ZnSi₃ [P-6m2]; DFT-r2SCAN; calculated VBM–CBM gap 0.00 eV
Nb₄N₅ [I4/m], biaxially strained by +1.6% in the (001) plane, cell otherwise fixed; HSEsol; calculated VBM–CBM gap 0.00 eV
GeClBr [C2/m], under 1 GPa; RS-DDH; calculated VBM–CBM gap 3.67 eV
RbLiCdO2 [C2/m], +2% biaxial strain in the (001) plane; DFT-HSE06; calculated VBM–CBM gap 2.57 eV
ZnCdMg₂O₄ [P-4m2], under 8 GPa; DFT-r2SCAN; calculated VBM–CBM gap 1.92 eV
InAlAsBi [Pmmn]; r²SCAN-L; calculated VBM–CBM gap 0.00 eV
ZnSc₂Mg [Fm-3m]; DFT-HSE06; calculated VBM–CBM gap 0.00 eV
Sr2IrH5 [I4mm]; GW (G₀W₀@HSE06); calculated VBM–CBM gap 1.86 eV
Hf4P [Pm-3m]; DFT-HSE06; calculated VBM–CBM gap 0.00 eV
Sc₂MgSiO₆ [R-3]; DFT-PBEsol; calculated VBM–CBM gap 4.68 eV
NiRuW₂ [Pmm2], -1% uniaxial deformation along [001]; DFT-HSE06; calculated VBM–CBM gap 0.00 eV
SnAlAg₂ [P4/mmm]; HISS; calculated VBM–CBM gap 0.00 eV
K₂GeH₆ [Fm-3m], in the unit cell of K₂SiH₆; DFT-r2SCAN; calculated VBM–CBM gap 1.36 eV
Hg₂Te₂Se₃S [Cm], -0.75% isotropic strain within the (001) plane; HSE06+D3(BJ); calculated VBM–CBM gap 0.93 eV
Al₂PAs [Pmc2₁], under 2 GPa; DFT-PBEsol; calculated VBM–CBM gap 1.54 eV
GaMoOCl₄ [C2]; DFT-HSE06; calculated VBM–CBM gap 1.37 eV
Al₄PtRh₃ [Pmmm], under 1.5 GPa; WC; calculated VBM–CBM gap 0.00 eV
Sn₃AgAu₄ [Pmm2]; DFT-PBEsol; calculated VBM–CBM gap 0.00 eV
Cd₃AsBr₂Cl [Pm], in the unit cell of Cd₃SbBr₂Cl; sX-LDA; calculated VBM–CBM gap 1.28 eV
RbH2I [Pmmn], on the lattice of CsH2I; rVV10; calculated VBM–CBM gap 4.01 eV
MgCa₄Te₅ [Immm], biaxially strained by +2% in the (001) plane, cell otherwise fixed; HISS; calculated VBM–CBM gap 2.82 eV
CaAu₂GeSe₂Te₂ [C2], in the unit cell of Au₂CaSiSe₂Te₂; DFT-r2SCAN; calculated VBM–CBM gap 0.00 eV
SnCr₂MnO₆ [R3]; TASK; calculated VBM–CBM gap 1.20 eV
Ga₄Al₂Ca [I4/mmm]; DFT-HSE06; calculated VBM–CBM gap 0.00 eV
TiZnCu₂S₄ [I-42m]; N12; calculated VBM–CBM gap 0.68 eV
HgCd₃S₂Se₂ [R3m]; DFT-PBEsol (remark: doubtful: the gap is so narrow that the bands may be crossed or inverted); calculated VBM–CBM gap 0.05 eV
BiLaNa₂Te₄ [P2/m]; DFT-HSE06; calculated VBM–CBM gap 1.79 eV
SnK₂Se₃ [P-1]; RS-DDH; calculated VBM–CBM gap 3.26 eV
RhPd5 [P4/mmm], -2% biaxial strain in the (100) plane; r²SCAN+D3(BJ)-ATM; calculated VBM–CBM gap 0.00 eV
Mg5S3SeTe [R3m]; DFT-HSE06; calculated VBM–CBM gap 2.17 eV
AlCr₆Ge [Pm-3]; DFT-HSE06; calculated VBM–CBM gap 0.00 eV
Lu2CuO4 [Cmce]; PBEsol+DMFT; calculated VBM–CBM gap 1.47 eV